{"compound": "monoclinic Tc2NiAgO8", "space_group": "C2/m", "method": "r2SCAN+U", "average atomic basin volume of silver from Bader analysis [Å³]": 17.8, "average atomic basin volume of nickel from Bader analysis [Å³]": 8.7, "average atomic basin volume of technetium from Bader analysis [Å³]": 11.7, "average atomic basin volume of oxygen from Bader analysis [Å³]": 15.3}
{"compound": "orthorhombic NbTiEuNaO6F", "space_group": "Imma", "system": "Mössbauer signal from 151Eu nuclei", "method": "r2SCAN meta-GGA", "Eu IS vs. EuF3 [mm/s]": -0.9}
{"compound": "Hf2AgZn3", "space_group": "Fmmm", "method": "r2SCAN meta-GGA", "real part of the dielectric constant at a wavelength of 633 nm": -5.8, "ε″(633 nm)": 21}
{"compound": "cubic PtCo4Zr", "space_group": "F-43m", "method": "r2SCAN meta-GGA", "m(Zr) [μB]": -0.34, "m(Co) [μB]": 1.88, "m(Pt) [μB]": 0.23}
{"compound": "trigonal Ga2InTlCl8", "space_group": "P-3", "method": "r2SCAN with spin–orbit coupling", "r²SCAN bandgap including SOC [eV]": 3.72}
{"compound": "MgZr3Al", "space_group": "Cmcm", "method": "r2SCAN meta-GGA", "cell volume per atom [Å³/atom]": 21.5}
{"compound": "rhombohedral platinum diselenide", "space_group": "R-3m", "method": "r2SCAN+rVV10 shifted to the HSE06 gap", "zero-frequency electronic refractive index": 3.80, "clamped-ion dielectric permittivity ε(∞)": 14.4, "real refractive index (589 nm)": 5.16, "long-wavelength birefringence": 0.522, "refractive-index anisotropy at 589 nm": 1.982, "direct absorption onset at α = 1 μm⁻¹ [eV]": 1.37}
{"compound": "Zr3Co", "space_group": "Cmcm", "method": "r2SCAN meta-GGA", "per-atom electron population of the occupied Zr(4d) states": 3.1, "DOS-weighted average of E − EF over occupied Zr 4d states [eV]": -1.63, "per-atom electron population of the occupied Co(3d) states": 7.8, "DOS-weighted average of E − EF over occupied Co 3d states [eV]": -2.18}